DFT results

| Crystal | Symmetry | System | Theory | Remark | Result |
|---|---|---|---|---|---|
| HfSi4Ti | Amm2 | - | r2SCAN | - | mean density of states in a window of roughly ±0.4 eV centred on EF 0.245 states/eV per atom |
| Ta2Te2SeS | P3m1 | - | PBE+D3(BJ) | - | mean density of states in a window of roughly ±0.4 eV centred on EF 0.556 states/eV per atom; alloy formation enthalpy from the P3m1 parent compounds Ta2Se3S and Ta2Te3S 1.248 meV/atom |
| Nb4S5Se3 | - | two-dimensional crystal | PBEsol | doubtful | mean density of states in a window of roughly ±0.4 eV centred on EF 0.671 states/eV per atom |
| AsCu2 | P4/nmm | neutral copper self-interstitial (Cu_{i}), calculated in a cell of 24 atoms | PBE | - | mean density of states in a window of roughly ±0.4 eV centred on EF 0.303 states/eV per atom |
| CGe4Si | P3m1 | neutral vacancy on the carbon sublattice (V_{C}), calculated in a cell of 24 atoms | GFN1-xTB (tight binding) | - | mean density of states in a window of roughly ±0.4 eV centred on EF 0.308 states/eV per atom |
| β-Sn | I41/amd | (100) surface, 14.8 Å film | PBE | - | mean density of states in a window of roughly ±0.4 eV centred on EF 0.606 states/eV per atom |
| B2SiV5 T2 phase | - | substitutional carbon on the boron site (C_{B}), 12.5% C-doped | r2SCAN | - | mean density of states in a window of roughly ±0.4 eV centred on EF 0.370 states/eV per atom |
| PtSeTe | P3m1 | substitutional aluminum on the platinum site (Al_{Pt}), site fraction 1/9 | rev-vdW-DF2 | doubtful | mean density of states in a window of roughly ±0.4 eV centred on EF 0.338 states/eV per atom |
| MgSc3 | Imm2 | - | LAK | - | mean density of states in a window of roughly ±0.4 eV centred on EF 1.356 states/eV per atom |
| B27 SiTi | - | neutral titanium antisite on the silicon site (Ti_{Si}), calculated in a cell of 32 atoms | r2SCAN | - | mean density of states in a window of roughly ±0.4 eV centred on EF 0.502 states/eV per atom |
| Ga9PbPd2 | P4/m | well-separated dopants | LDA | - | mean density of states in a window of roughly ±0.4 eV centred on EF 0.300 states/eV per atom |
| LaPt5 | P6/mmm | - | WC | - | mean density of states in a window of roughly ±0.4 eV centred on EF 0.689 states/eV per atom |
| MoN | Amm2 | with -3% equibiaxial strain applied parallel to (10-10) | LDA | - | mean density of states in a window of roughly ±0.4 eV centred on EF 0.512 states/eV per atom |
| Be4ReGa | F-43m | - | r2SCAN | - | mean density of states in a window of roughly ±0.4 eV centred on EF 0.456 states/eV per atom |
| AgCsF3 perovskite | - | - | SCAN | - | mean density of states in a window of roughly ±0.4 eV centred on EF 0.240 states/eV per atom |
| Al7CoTi4 | Pmmm | substitutional zinc on the aluminum site (Zn_{Al}) (site 2 of 5), 14.3% Zn-doped | r2SCAN | not the ground state | mean density of states in a window of roughly ±0.4 eV centred on EF 0.518 states/eV per atom; spin polarisation in the vicinity of the Fermi level -10.36 %; total spin moment per cell 1.974 μ_B; highest spin moment of any atom 1.653 μ_B |